{"formula": "monoclinic HfSeTe", "sg": "#8", "case": "54% unlike-species pairs, Cm ordering", "xc": "PBE+D3(BJ)", "density of states within about 0.4 eV of the Fermi level [states/eV per atom]": 0.200, "energy relative to the P3m1 order [meV/atom]": 7.486}
{"formula": "hexagonal LuRe6Sn6", "sg": "#191", "xc": "DFT-r2SCAN", "density of states within about 0.4 eV of the Fermi level [states/eV per atom]": 0.737}
{"formula": "monoclinic GaB7N6P2", "sg": "#8", "xc": "PBE+D3(BJ)", "density of states within about 0.4 eV of the Fermi level [states/eV per atom]": 0.091}
{"formula": "monoclinic Ni5Ge3", "sg": "#15", "case": "P = 5 GPa", "xc": "PW91", "density of states within about 0.4 eV of the Fermi level [states/eV per atom]": 0.553}
{"formula": "trigonal ordered Ta0.5Nb0.5N", "sg": "#156", "xc": "DFT-r2SCAN", "density of states within about 0.4 eV of the Fermi level [states/eV per atom]": 0.248}
{"formula": "monoclinic ordered TiSi0.875Ge0.125", "sg": "#10", "case": "under uniaxial strain of -1.2% in the [100] direction", "xc": "DFT-PBE", "density of states within about 0.4 eV of the Fermi level [states/eV per atom]": 0.603, "uniaxial stress, positive in tension [GPa]": -0.870}
{"formula": "trigonal Ti3Nb3Al2C4", "sg": "#164", "case": "(10-10) in-plane biaxial strain of +3%, no out-of-plane cell relaxation", "xc": "RPBE", "density of states within about 0.4 eV of the Fermi level [states/eV per atom]": 0.344}
{"formula": "Ga6N3P2As", "sg": "P3m1", "case": "+2.4% biaxial strain in the (0001) plane, other dimensions held", "xc": "DFT-PBEsol", "density of states within about 0.4 eV of the Fermi level [states/eV per atom]": 0.080, "energy relative to the unstrained cell [meV/atom]": 12.89, "mean in-plane stress, positive in tension [GPa]": 5.251}